{"formula": "Zn single atom + V_S(top) + V_S(bottom), nearest pair, in free-standing 1T-HfS2 monolayer", "case": "relaxed adsorption geometry", "xc": "r2SCAN+rVV10", "remark": "the spin state depends on the k-mesh", "atomic moment of zinc by Hirshfeld analysis [μB]": 0.13, "net magnetic moment (spin) [μB]": 0}
{"formula": "Zn on free-standing graphene with an O_4 divacancy (O substituting rim carbons)", "case": "at the top of the penetration barrier", "xc": "r2SCAN+rVV10", "remark": "the spin state depends on the k-mesh", "atomic moment of zinc by Hirshfeld analysis [μB]": 0.12, "net magnetic moment (spin) [μB]": 0.65}